First-principles data

When the elementary step MoF$_{6}$* + SiCl$_{3}$* → MoF$_{5}$* + SiCl$_{3}$F* on Si-terminated Mo$_{5}$Si$_{3}$(110) is calculated with RPBE//rev-vdW-DF2 (remark: this method puts whole depositions too far uphill), the reaction energy E$_{rxn}$, non-interacting separate adsorbates is -0.67 eV.